We ran ωB97M-V//ωB97X-D3(BJ) on gaseous ZrCl4(NCMe) (name: (acetonitrile)tetrachlorozirconium) and found that its Cl 3p contribution to the hole orbital after ionisation without geometry relaxation is 99 % and its RMS radius of the orbital vacated by vertical ionization is 2.2 Å.

When the gas-phase reaction Hf(vinyl)(NMe2)3 → HfH(NMe2)3 + C2H2 is calculated with r²SCAN-D4//PBE0-D3(BJ) (remark: not checked against measurements; the saddle lies below the separated products), the ΔH‡ (298 K), one step is 191.3 kJ/mol.